DFT results

the reaction CH3CO* → CH3C* + O* on Ru(10-15) by RPBE//rev-vdW-DF2 -> transition-state energy relative to the adsorbed reactant 0.78 eV
reaction Mo(cyclo[CCHCHCHCH])(Cp)* → Mo(Cp)* + cyclo[CCHCHCHCH]* on Mo(111) by r2SCAN+rVV10//rev-vdW-DF2 (remark: the same calculation in rev-vdW-DF2 missed its lab check) -> transition-state energy relative to the adsorbed reactant 0.75 eV
NHN(a) → NH(a) + N(a) on the Rh(111) facet by r2SCAN+rVV10//rev-vdW-DF2 (remark: the same calculation in rev-vdW-DF2 missed its lab check; the slab's lower magnetic state isn't used) -> transition-state energy relative to the adsorbed reactant 1.00 eV